DFT (r2SCAN) predicts that X2-Sc2SiO5 (C2/c) has a theoretical density of 3.51 g/cm3, a decomposition energy (negative if stable) of 15 meV/atom and a cohesive energy of 6.92 eV atom⁻¹. When it is measured, the density is 3.49 g/cm³.

DFT (r2SCAN) predicts that AuPt2CaB (Pmm2) has a theoretical density of 12.96 g/cm3, a decomposition energy (negative if stable) of 83 meV/atom, a cohesive energy of 5.25 eV atom⁻¹ and a N(EF) of 0.21 per eV per atom.

DFT (r2SCAN) predicts that the (112) surface of Fe3Pt (Immm) has a γ_surf of 2.08 J/m2.

vdW-DF-cx gives BiSb2Te4 (R-3m) a total magnetic moment per atom of 0.00 μB/atom.

HSE06, intrinsic part, bands filled at 300 K gives SnPa2N2 (I4/mmm) a spin-Hall conductivity (SHC) at the HSE06 level of -187 ħ/e S/cm and a σSH (HSE06, spin ∥ spin current) of 257 ħ/e S/cm.

DFT (r2SCAN) predicts that ZnHg2Te2Se (Imm2) has a total magnetic moment per atom of 0.00 μB/atom.

anisotropic Eliashberg theory in r2SCAN gives AlZn10La (I41/amd) an anisotropic Eliashberg Tc (r2SCAN) of 0.4 K.

a learned potential, harmonic, on a structure that the potential relaxed and DFT didn't gives Na5C8S2 (Imm2) a lowest zone-center optical phonon frequency (MLIP, imaginary shown as negative) of 27 cm⁻¹, a MLIP highest zone-center phonon frequency without the non-analytical correction of 1392 cm⁻¹, a lowest cell-doubling zone-boundary phonon frequency (MLIP, imaginary modes shown as negative) of 14 cm⁻¹, a largest imaginary phonon frequency from a machine-learning potential (given as negative, 0 if none) of 0 cm⁻¹, a phonon ω_max (MLIP) of 1561 cm⁻¹ and a mean phonon frequency ⟨ω⟩ (MLIP) of 542 cm⁻¹.

r2SCAN+rVV10 gives Ge3Te2 (P-3m1) a total magnetic moment per atom of 0.00 μB/atom.

r2SCAN+rVV10 gives Ga8In4Zn2Li6Se12S5 (P-3m1) an atomic volume of 22.9 A^3/atom.

DFT (r2SCAN) predicts that a (0001)-oriented Nb3BN surface (R-3) has a γ_surf of 2.61 J/m2.

DFT (r2SCAN) gives TlInSe2 (Fd-3m) a total magnetic moment per atom of 0.00 μB/atom.

r2SCANh predicts that MgNiO2 (R-3m) has an atomic volume of 9.1 A^3/atom.

r2SCAN, for the best-conducting or the mean polarisation predicts that AlLa2I2 (P-3m1) has a ħω at interband Im ε = 1 (best-conducting or mean polarization) of 0.44 eV.

isotropic Eliashberg theory in r2SCAN predicts that Sn3AlSr2 (R3m) has a superconducting critical temperature Tc from the isotropic Eliashberg equations of 0.0 K.

DFT (r2SCAN) predicts that MgSiAs2 (C222) has a total magnetic moment per atom of 0.00 μB/atom.

at 0 K, r2SCAN+rVV10 predicts that InGaSe3S2 (Cc) has a maximum clamped Pockels coefficient r^S of 22.92 pm/V, a largest n³r at constant strain of 627.1 pm/V and a clamped (n³r/ε)_max with ε along the field of 33.10 pm/V.

DFT (r2SCAN) predicts that a (01-12)-oriented In2La3Ca3 surface (R-3m) has a γ_surf of 0.70 J/m2.

r2SCAN+U gives Mn2Nd2O7 (Fd-3m) a shear modulus of 105 GPa and an E of 265 GPa.

DFT (r2SCAN) gives CaGdCo4As4 (P4/mmm) a theoretical density of 7.60 g/cm3, a decomposition energy (negative if stable) of 38 meV/atom, a cohesive energy of 4.29 eV atom⁻¹ and a N(EF) of 0.40 per eV per atom.

DFT (r2SCAN) gives Sc6Ti2O13 (Amm2) a max. k_t² of 0.6 %, a maximum longitudinal piezoelectric coefficient d33 of 4.0 pC/N, a maximum longitudinal piezoelectric constant e33 of 0.54 C/m2, a max. clamped-film piezoelectric constant e31,f of 0.41 C/m2, a piezoelectric voltage coefficient g33 along the direction of its maximum of 20.1 mV m/N and a highest thin-film figure of merit for energy harvesting (e31,f²/ε) of 1.3 GPa.

DFT (r2SCAN) gives ordered Mg0.5Zn0.5Br2 (Cmcm) a theoretical density of 4.14 g/cm3, a decomposition energy (negative if stable) of 55 meV/atom and a cohesive energy of 2.74 eV atom⁻¹.

DFT (r2SCAN) gives ScSe2 (C2/m) a formation enthalpy of -1.58 eV atom⁻¹.

DFT (r2SCAN) predicts that Co2MnTa (Fm-3m) has a largest atomic magnetic moment of 3.56 Bohr magnetons, a saturation magnetic polarisation Js of 1.33 T, a modulus of the electron spin polarization P(EF) of 81 % and an E(lowest non-FM order) − E(FM) of 115 meV per magnetic atom.

r2SCAN+rVV10 predicts that K2Cd2Te3 (P41212) has a shear modulus of 10 GPa and an E of 25 GPa.

r2SCAN+rVV10 gives BeSc2S4 (Fd-3m) a formation enthalpy of -1.86 eV atom⁻¹.

DFT (r2SCAN) predicts that IrOs6Re (Pmm2) has a formation enthalpy of -0.06 eV atom⁻¹.

optB86b-vdW predicts that Rb3O (P-3m1) has a theoretical density of 2.61 g/cm3, a decomposition energy (negative if stable) of 100 meV/atom and a N(EF) of 0.27 per eV per atom.

DFT (r2SCAN) gives GaAlN2 (Pmc21) a theoretical density of 4.76 g/cm3, a decomposition energy (negative if stable) of 3 meV/atom and a cohesive energy of 5.14 eV atom⁻¹.

DFT (r2SCAN) predicts that Sc3Gd5O12 (I212121) has a theoretical density of 6.49 g/cm3, a decomposition energy (negative if stable) of 54 meV/atom and a cohesive energy of 7.04 eV atom⁻¹.

DFT (r2SCAN) predicts that PtNiNa4O4 (Pmmm) has an atomic volume of 12.8 A^3/atom.

hybrid DFT (HSE06) gives Ta2PdO6 (Immm) a calculated smallest direct band-gap energy Eg,dir of 2.12 eV.